When SbPSe (space group P4/nmm, No. 129) is calculated with GGA-PBEsol, the calculated density is 5.947 g/cc, the ⟨dNN⟩ is 2.758 Å, the lattice parameter a is 3.624 Å, the cell length c is 9.850 Å and the average distance from the Sb site to its 9 nearest neighbors is 3.003 Å.